RhAuCuZn (space group F-43m) by r2SCAN+D3(BJ) → density of states within about 0.4 eV of the Fermi level 0.274 states/eV per atom
SrClBr (space group Pm), neutral strontium vacancy (VSr) (next to 4 Br and 3 Cl), 24-atom cell by DFT-r2SCAN → calculated widest gap near the Fermi level 2.821 eV, calculated gap between filled and empty levels 2.058 eV
MgSb4Te7 (space group P-3m1), Sn substituting for Sb (site 2 of 2), 1 in 12 by r2SCAN+D3(BJ) → calculated widest gap near the Fermi level 0.402 eV, calculated gap between filled and empty levels 0.000 eV
Au5Ag2Al(1 0 0) surface (space group Pbam), 8.4 Å film by DFT-PBEsol → work function 4.7 eV
Fe2Co2SiGe (space group Pmn21) by DFT-r2SCAN → net magnetic moment 1.2 μB per atom
PbO2 (space group C2/m), (100) surface, 7.8 Å film by DFT-PBEsol → surface energy 0.7 J/m²
SrAl (space group C2/m) by DFT (LDA) → density of states within about 0.4 eV of the Fermi level 0.731 states/eV per atom
BaSr2Zn (space group C2/m), indium at the zinc position (InZn), 1 in 8 by HSEsol → density of states within about 0.4 eV of the Fermi level 0.824 states/eV per atom
Ti2VO6 (space group Pnnm), (100) surface, 4.7 Å film by DFT-r2SCAN → ionization potential 5.7 eV
Cd2Zn4S2TeSe3 (space group C2) by DFT-HSE06 → formation energy -0.6 eV per atom
Ti3O4 (space group I4/mmm), S substituting for O (4-fold site), 1 in 20 by N12 (remark: doubtful: it includes the strain energy of another functional's geometry) → substitution energy 4.1 eV
Mo7WCr (space group Fmm2) by DFT-HSE06 → volume 15 Å³ per atom